Calculated properties

Cs2NaIrCl6 (cesium sodium iridium chloride) (No. 225), +0.8% uniaxial strain along [110] | PBEsol | strain energy: 0.162 meV per atom | uniaxial stress σ (positive in tension): 0.243 GPa
V-Cr-W compound V8CrW3 (No. 12) | PBEsol | volume: 13.5 Å3/atom
NiZrO3 (R-3) | PBEsol | magnetic moment per atom: 0.40 μB per atom
Ta3Mo (P4/nmm) | r2SCAN | theoretical band-gap energy: 0.00 eV
Mo-Rh-Al compound Mo2RhAl (No. 47) | PET-OMAD-S (machine-learned potential) | ΔH_f: -0.22 eV per atom
YTiNb2Ge2 (yttrium titanium niobium germanide) (No. 99) | SCAN | volume: 19.2 Å3/atom
Re-Ir compound ReIr5 (No. 65), -1.5% biaxial strain in the (001) plane | PBEsol | volume: 13.9 Å3/atom
Sn2TaSe4Te2 (No. 12) | r²SCAN+D3(BJ) (remark: without LO-TO splitting) | highest phonon wavenumber at q = 0 (without LO–TO splitting): 218 cm-1